Calculated properties

MoHfSb<sub>4</sub> in #8, temperature: 300, mass of: Hf, mass: 96.0
functional: Boltzmann equation in r²SCAN, with Hf's mass set to 96
average frequency-normalised phonon broadening at 300 K from Boltzmann transport in r2SCAN with a modified mass for one element: 0.66 %
off-diagonal share of the phonon thermal conductivity at 300 K from r2SCAN Boltzmann transport with one atomic species assigned a different mass: 0.74 %
relative weight of four-phonon processes in the scattering of heat-conducting phonons at 300 K after changing the mass of one atomic species (r2SCAN Boltzmann transport): 2.5 %
phonon MFP at 50% κ<sub>L</sub> accumulation at 300 K from the r2SCAN BTE with the atomic mass of one element modified: 51.1 nm

ordered Ba<sub>1.5</sub>Sr<sub>0.5</sub>ZnWO<sub>6</sub>(01-12) in #160
functional: r²SCAN
surface energy γ: 0.99 J/m2

Al<sub>2</sub>PdSr<sub>2</sub>(111) in #15
functional: r²SCAN
WF: 2.81 eV

Ti<sub>4</sub>CN<sub>3</sub> in #166
functional: Meep, on r²SCAN
wire-grid PER at 248 nm: 42.8 dB
TM transmittance of the wire-grid polarizer at 248 nm: 42 %

Al<sub>2</sub>GeTe in #122
functional: at 0 K, r²SCAN
maximum clamped Pockels coefficient r^S: 3.12 pm/V
maximum clamped electro-optic figure of merit n³r/ε (ε along the field): 8.05 pm/V
largest product of refractive index cubed and clamped Pockels coefficient: 99.5 pm/V

CuNb<sub>2</sub>Si<sub>2</sub>(011) in #71
functional: r²SCAN+rVV10
WF: 4.56 eV

ordered Mg<sub>0.4</sub>Cd<sub>0.2</sub>Zn<sub>0.4</sub>Se(110) in #44
functional: r²SCAN
surface energy γ: 0.63 J/m2

Ti<sub>2</sub>HfO in #15
functional: r²SCAN
G-modulus: 75 GPa
modulus of elasticity: 195 GPa